{"compound": "substitutional Bi on the Zr site in amorphous ZrB2", "system": "avg. over sites", "method": "r²SCAN", "remark": "not checked against measurements; a learned potential made the glass; sites were chosen for an easy hop of the host's atom", "binding energy to a neighbouring Zr vacancy (positive if they attract) [eV]": 0.48, "barrier to hop into a neighbouring Zr vacancy [eV]": 0.99, "activation energy of the vacancy hop relative to Zr's own (barrier difference less binding) [eV]": -0.93}